DFT results

Within DFT-LDA, Cr2Se3 (R-3, rhombohedral) (at the lattice parameters of Cr2S3) is found to have a softest optical mode frequency at q = 0 (negative if unstable) of -86.73 cm^-1.
SrCaCu2O4 (P4/mmm) (+0.5% biaxial strain in the (001) plane) was studied in GGA-PBEsol (remark: doubtful), where its strain perpendicular to the (001) plane equals -0.312 %.
Within PBE+U, Be2CoO3F (R-3c, rhombohedral) is found to have an E_f of -2.41 eV/atom.
Cd3S2Se (P3m1, trigonal) (-3% equibiaxial strain in (0001), other strain components zero) was studied in GGA-PBE (remark: without LO-TO splitting), where its top zone-centre optical mode equals 301 cm^-1.